First-principles data

At the PBEsol + Boltzmann transport level, Cl-covered fluorite CoSi₂(111) (Si-terminated substrate, 4.1 adatoms per nm², randomly placed and annealed) (sample mean, N = 2, first interlayer spacing as cut 0.77 Å to the next (Co) layer, 147 Å² per surface cell) (remark: the same calculation in r2SCAN missed its lab check on pure metals) shows a degree of diffuse electron scattering, 1 - p (0 when purely specular) of 0.844 and a (ρ − ρ_bulk)·d per surface of a thick film of 15.68 μΩ cm nm.
According to rev-vdW-DF2, the reaction Al(N(CH3)2)* + H* → Al* + HN(CH3)2* on Al/Rh-terminated RhAl(110) (remark: this method puts whole depositions too far uphill) has a ΔE_rxn (species adsorbed separately) of 0.73 eV.
At the scalar-relativistic r2SCAN level, an isolated pair of neutral Ga and Hf atoms (lowest electronic state found, spin-unrestricted) shows a net number of unpaired spins at a separation of 0.8 Å of 3, a net number of unpaired spins at a separation of 0.9 Å of 3, a net number of unpaired spins at a separation of 1 Å of 1, a net number of unpaired spins at a separation of 1.1 Å of 1, a net number of unpaired spins at a separation of 1.2 Å of 1 and a net number of unpaired spins at a separation of 1.3 Å of 1.
According to optB88-vdW//rev-vdW-DF2, N(CH3)2 adsorbed on Cu(111) (remark: the same calculation in rev-vdW-DF2 missed its lab check) has an E_form (ref. CH₄(g), NH₃(g), H₂(g)) of 1.87 eV.
At the ωB97M-V//ωB97X-D3(BJ) level, the vapor-phase elimination of atomic H from HfH₃Cl to give HfH₂Cl (remark: not checked against measurements) shows a dissociation energy at 0 K of 3.36 eV.
According to r2SCAN, an O atom (bonded to 2 In and 1 Ga; 2.99 Å from the defect) at interstitial H (charge -1; as a hydroxyl; nearest metals Ga at 2.2 Å, Ga at 2.5 Å, Ga at 2.7 Å, Zn at 2.8 Å and In at 3.0 Å) in a-InGaZnO₄ (remark: such values missed their lab check; a learned potential made the glass; metals trap two of the electrons, and in HSE06 such forms are almost never as stable as charge +1; includes a lasting rearrangement of the glass) has a ¹⁷O quadrupolar coupling constant C_Q of 5.60 MHz and a ηQ of 0.30.
At the PBEsol level, wurtzite-type AlN with beryllium substituted on 8.33% and silicon on 8.33% of the cation sites (single-domain, fully relaxed Al₄₀Be₄Si₄N₄₈ supercell, one special quasi-random structure) (remark: not checked against measurements) shows an e33 of 1.52 C/m2, an e31 of -0.60 C/m2, an e15 of -0.30 C/m2 and a piezoelectric modulus e31,f of a laterally clamped film of -1.07 C/m2.
At the r2SCAN level, a Zn atom (neighbours O at 1.92, 1.98 and 1.99 Å; nearest metal Ga at 2.73 Å; 1.93 Å from the defect) at an O vacancy (charge +1; the missing O was bonded to 1 Ga and 3 Zn; nearest metals Zn at 1.9 Å, Zn at 1.9 Å, Ga at 2.0 Å, Zn at 2.1 Å and Zn at 3.7 Å) in amorphous Ga-Zn oxide (Ga:Zn = 1:1) (remark: a learned potential made the glass; this form is never the stable one in HSE06) shows a s-orbital spin population in the atom's PAW sphere of 0.031 electrons, an α minus β p-electron population in the atom's PAW sphere of 0.032 electrons and a d contribution to the atomic spin moment inside the PAW sphere of 0.007 electrons.